Simulation summary

At the r²SCAN level, an O atom (neighbours Ga at 1.85 Å (which has 4 O), In at 2.07 Å (5 O), Zn at 2.07 Å (5 O)) in low-density non-crystalline InGaZnO4 (mass density 5.24 g/cm³) (quenched sample no. 2, free of defects) (remark: not checked against measurements; a learned potential made the glass) shows an initial-state oxygen 1s core-electron binding energy minus its mean value in the film without defects of -0.28 eV.